Computed values

compound; symmetry; theory; calculated band gap [eV]
Ca2PI; R-3m; DFT-HSE06; 2.45